Computed values

| Formula | Space group | System | Theory | Energy relative to the unstrained structure [meV atom⁻¹] | Uniaxial stress (tension positive) [GPa] |
|---|---|---|---|---|---|
| alpha-GeTe | R3m | +0.5% uniaxial strain along [1-100] | DFT-r2SCAN | 0.142 | 0.319 |
| wurtzite SZn | P63mc | under uniaxial strain of -1.5% in the [1-100] direction | PET-OMAD-S+D3(BJ) (machine-learned potential) | 1.253 | -1.419 |